{"formula": "Si(100)-(2×1) passivated with one Br per dimer atom (two per dimer)", "case": "etch step (*Si)2(*SiBr)SiBr + HBr(g) → (*Si)(*SiBr)SiBr2 + *SiH (HBr breaking the Si-Si back bond), periodic surface cell, 1.18 nm² in area", "xc": "r2SCAN+rVV10", "remark": "other bonds change too; the product probably lies well above its usual form", "zero-point correction to ΔEr, infinitely separated reactants to product [eV]": 0.08}